We ran r2SCAN on orthorhombic NiIr₂ [Immm] and found that its mean atomic volume is 13 Å³ per atom.
When tetragonal Cd₄BeO₅ [P4̄2₁m] is calculated with r2SCAN, the mean atomic volume is 12 Å³ per atom.
We ran r2SCAN on ZrO(CO3) [P21/c] and found that its mean atomic volume is 12 Å³ per atom.
We ran r2SCAN on cubic BaIr₂ [P4₃32] and found that its mean atomic volume is 26 Å³ per atom.
When monoclinic K₄BN₂Cl [C2/m] is calculated with r2SCAN, the mean atomic volume is 21 Å³ per atom.
When rhombohedral MgMn₃CoNi₃ [R3̄m] is calculated with r2SCAN, the mean atomic volume is 12 Å³ per atom.
We ran r2SCAN+rVV10 on BiTa2S7 [I4/mcm] and found that its mean atomic volume is 18 Å³ per atom.
We ran r2SCAN on orthorhombic AlB [Cmcm] and found that its mean atomic volume is 10 Å³ per atom.
When orthorhombic Ga₂MoO₆ [Pbcn] is calculated with r2SCAN, the mean atomic volume is 10 Å³ per atom.
When MoTcP2 [Pmm2] is calculated with r2SCAN, the mean atomic volume is 14 Å³ per atom.
We ran r2SCAN on monoclinic Ba₂MoSnAs₄ [P2₁/c] and found that its mean atomic volume is 30 Å³ per atom.
We ran r2SCAN+U on rhombohedral Mn₂GeWO₆ [R3] and found that its mean atomic volume is 11 Å³ per atom.
When orthorhombic BeNb₃O₆ [Cmc2₁] is calculated with r2SCAN, the mean atomic volume is 11 Å³ per atom.
We ran r2SCAN on orthorhombic SrRhAl [Cmcm] and found that its mean atomic volume is 22 Å³ per atom.
When orthorhombic ScCr₂Co [Pmma] is calculated with r2SCAN, the mean atomic volume is 14 Å³ per atom.
When triclinic BiTeS₄ [P1] is calculated with r2SCAN+rVV10, the mean atomic volume is 29 Å³ per atom.